First-principles data

compound	case	method	remark	result
gaseous Si(OMe)(OEt)	name: ethoxo(methoxo)silicon	ωB97M-V//ωB97X-D3(BJ)	more diffuse functions might bind the anion more; the ion is at best metastable	Si 3p share of the extra electron's orbital in the relaxed anion 79 %; O 2p share of the extra electron's orbital in the relaxed anion 8 %; share of the extra electron's orbital in the relaxed anion that lies outside the free atoms' occupied shells 10 %; root-mean-square radius of the extra electron's orbital in the relaxed anion 2.6 Å
gaseous SiMe2Ph	name: dimethyl(phenyl)silicon	ωB97M-V//ωB97X-D3(BJ)	-	Si 3p share of the extra electron's orbital in the relaxed anion 58 %; Si 3s share of the extra electron's orbital in the relaxed anion 18 %; C 2p share of the extra electron's orbital in the relaxed anion 12 %; H 1s share of the extra electron's orbital in the relaxed anion 6 %; root-mean-square radius of the extra electron's orbital in the relaxed anion 2.1 Å
gaseous Si(NMe2)2(OMe)	name: bis(dimethylamido)(methoxo)silicon	ωB97M-V//ωB97X-D3(BJ)	-	Si 3p share of the extra electron's orbital in the relaxed anion 44 %; Si 3s share of the extra electron's orbital in the relaxed anion 24 %; N 2p share of the extra electron's orbital in the relaxed anion 11 %; O 2p share of the extra electron's orbital in the relaxed anion 7 %; C 2p share of the extra electron's orbital in the relaxed anion 5 %; root-mean-square radius of the extra electron's orbital in the relaxed anion 1.9 Å
gaseous SiMeI2	name: diiodo(methyl)silicon	ωB97M-V//ωB97X-D3(BJ)	-	Si 3p share of the extra electron's orbital in the relaxed anion 37 %; I 5p share of the extra electron's orbital in the relaxed anion 30 %; Si 3s share of the extra electron's orbital in the relaxed anion 23 %; C 2p share of the extra electron's orbital in the relaxed anion 5 %; root-mean-square radius of the extra electron's orbital in the relaxed anion 2.2 Å
gaseous Si(OH)3	name: trihydroxosilicon	ωB97M-V//ωB97X-D3(BJ)	-	Si 3p share of the extra electron's orbital in the relaxed anion 35 %; Si 3s share of the extra electron's orbital in the relaxed anion 32 %; O 2p share of the extra electron's orbital in the relaxed anion 19 %; H 1s share of the extra electron's orbital in the relaxed anion 6 %; share of the extra electron's orbital in the relaxed anion that lies outside the free atoms' occupied shells 6 %; root-mean-square radius of the extra electron's orbital in the relaxed anion 1.8 Å
gaseous Si(OEt)3	name: triethoxosilicon	ωB97M-V//ωB97X-D3(BJ)	-	Si 3p share of the extra electron's orbital in the relaxed anion 39 %; Si 3s share of the extra electron's orbital in the relaxed anion 30 %; O 2p share of the extra electron's orbital in the relaxed anion 20 %; C 2p share of the extra electron's orbital in the relaxed anion 4 %; root-mean-square radius of the extra electron's orbital in the relaxed anion 1.8 Å
gaseous SiF3(NHMe)	name: trifluoro(methylamino)silane	ωB97M-V//ωB97X-D3(BJ)	the ion is at best metastable	Si 3p share of the extra electron's orbital in the relaxed anion 34 %; Si 3s share of the extra electron's orbital in the relaxed anion 29 %; F 2p share of the extra electron's orbital in the relaxed anion 18 %; share of the extra electron's orbital in the relaxed anion that lies outside the free atoms' occupied shells 10 %; root-mean-square radius of the extra electron's orbital in the relaxed anion 1.8 Å
gaseous SiH2I	name: iodosilyl radical	ωB97M-V//ωB97X-D3(BJ)	-	Si 3p share of the extra electron's orbital in the relaxed anion 54 %; Si 3s share of the extra electron's orbital in the relaxed anion 20 %; I 5p share of the extra electron's orbital in the relaxed anion 18 %; H 1s share of the extra electron's orbital in the relaxed anion 8 %; root-mean-square radius of the extra electron's orbital in the relaxed anion 2.0 Å
gaseous Si(CF3)F2	name: difluoro(trifluoromethyl)silicon	ωB97M-V//ωB97X-D3(BJ)	-	Si 3p share of the extra electron's orbital in the relaxed anion 39 %; Si 3s share of the extra electron's orbital in the relaxed anion 32 %; F 2p share of the extra electron's orbital in the relaxed anion 16 %; share of the extra electron's orbital in the relaxed anion that lies outside the free atoms' occupied shells 5 %; root-mean-square radius of the extra electron's orbital in the relaxed anion 1.7 Å
gaseous Si(CF3)4	name: tetrakis(trifluoromethyl)silane	ωB97M-V//ωB97X-D3(BJ)	-	Si 3p share of the extra electron's orbital in the relaxed anion 39 %; Si 3s share of the extra electron's orbital in the relaxed anion 15 %; C 2s share of the extra electron's orbital in the relaxed anion 13 %; C 2p share of the extra electron's orbital in the relaxed anion 13 %; F 2p share of the extra electron's orbital in the relaxed anion 10 %; share of the extra electron's orbital in the relaxed anion that lies outside the free atoms' occupied shells 9 %
gaseous SiH3(CF3)	name: (trifluoromethyl)silane	ωB97M-V//ωB97X-D3(BJ)	the ion is at best metastable	Si 3p share of the extra electron's orbital in the relaxed anion 47 %; H 1s share of the extra electron's orbital in the relaxed anion 17 %; Si 3s share of the extra electron's orbital in the relaxed anion 12 %; C 2s share of the extra electron's orbital in the relaxed anion 7 %; C 2p share of the extra electron's orbital in the relaxed anion 6 %; share of the extra electron's orbital in the relaxed anion that lies outside the free atoms' occupied shells 7 %
gaseous Te(SiMe3)2	name: bis(trimethylsilyl)tellurium	ωB97M-V//ωB97X-D3(BJ)	the ion is at best metastable	Si 3p share of the extra electron's orbital in the relaxed anion 34 %; Te 5p share of the extra electron's orbital in the relaxed anion 31 %; Si 3s share of the extra electron's orbital in the relaxed anion 16 %; H 1s share of the extra electron's orbital in the relaxed anion 6 %; C 2p share of the extra electron's orbital in the relaxed anion 6 %; share of the extra electron's orbital in the relaxed anion that lies outside the free atoms' occupied shells 5 %
gaseous SiH2(OMe)	name: dihydrido(methoxo)silicon	ωB97M-V//ωB97X-D3(BJ)	-	Si 3p share of the extra electron's orbital in the relaxed anion 67 %; Si 3s share of the extra electron's orbital in the relaxed anion 20 %; H 1s share of the extra electron's orbital in the relaxed anion 9 %; root-mean-square radius of the extra electron's orbital in the relaxed anion 1.8 Å
gaseous Si(vinyl)3	name: trivinylsilicon	ωB97M-V//ωB97X-D3(BJ)	-	Si 3p share of the extra electron's orbital in the relaxed anion 56 %; C 2p share of the extra electron's orbital in the relaxed anion 19 %; Si 3s share of the extra electron's orbital in the relaxed anion 17 %; root-mean-square radius of the extra electron's orbital in the relaxed anion 2.1 Å
gaseous SiH3(OCH2CF3)	name: (2,2,2-trifluoroethoxy)silane	ωB97M-V//ωB97X-D3(BJ)	the ion is at best metastable	Si 3p share of the extra electron's orbital in the relaxed anion 57 %; H 1s share of the extra electron's orbital in the relaxed anion 12 %; Si 3s share of the extra electron's orbital in the relaxed anion 12 %; O 2p share of the extra electron's orbital in the relaxed anion 9 %; share of the extra electron's orbital in the relaxed anion that lies outside the free atoms' occupied shells 7 %; root-mean-square radius of the extra electron's orbital in the relaxed anion 2.0 Å
gaseous SiH2=NH	name: silanimine	ωB97M-V//ωB97X-D3(BJ)	-	Si 3p share of the extra electron's orbital in the relaxed anion 44 %; N 2p share of the extra electron's orbital in the relaxed anion 31 %; Si 3s share of the extra electron's orbital in the relaxed anion 10 %; H 1s share of the extra electron's orbital in the relaxed anion 7 %; share of the extra electron's orbital in the relaxed anion that lies outside the free atoms' occupied shells 7 %; root-mean-square radius of the extra electron's orbital in the relaxed anion 2.0 Å